Computed values

When Rh16NbW7O48 [Fmmm] is calculated with r2SCAN, the atomic volume is 11 Å^3/atom.

When Hf5Ge4 [Pnma] is calculated with r2SCAN, the crystal density is 11.74 g/cc, the energy relative to competing phases is -35 meV per atom, the cohesive energy Ec is 6.02 eV per atom and the N(EF) is 0.36 per eV per atom.

We ran r2SCAN+rVV10 on Cu2GaTe3 [Cc] and found that its crystal density is 6.16 g/cc, its energy relative to competing phases is -3 meV per atom, its cohesive energy Ec is 3.37 eV per atom and its N(EF) is 0.40 per eV per atom.

We ran a fit to the RPA's screening (on r2SCAN's bands) on In6O12W [R-3] and found that its inverse screening radius is 1.40 Å⁻¹.

When Ga3Pd4Sm2 [Cmce] is calculated with r2SCAN, the compression modulus is 115 GPa.

We ran r2SCAN on Mg4Ni [P4/nbm] and found that its ΔEf is 0.1 eV per atom.

We ran HSE06 on AlGa2InO6 [P-1] and found that its ΔEf is -2.1 eV per atom.

We ran RPA on RPBE's orbitals, for r2SCAN's lowest face on Al2Pd3 [I4/mmm] and found that its surface energy in the random phase approximation is 1.67 J m-2.

We ran r2SCAN+rVV10 on the Ga4Sb2SnTe (102) surface [I-4] and found that its ionisation energy I at the semilocal level is 4.55 eV and its CBM depth below vacuum (semi-local functional) is 4.14 eV.

We ran r2SCAN on CN4Sr4 [Pnma] and found that its compression modulus is 51 GPa.

When the CoFe4 (210) surface [I4/m] is calculated with r2SCAN, the specific surface energy is 2.7 J m-2.

When O13Ti8 [R-3] is calculated with r2SCAN+rVV10, the crystal density is 4.11 g/cc, the energy relative to competing phases is 51 meV per atom and the cohesive energy Ec is 6.87 eV per atom.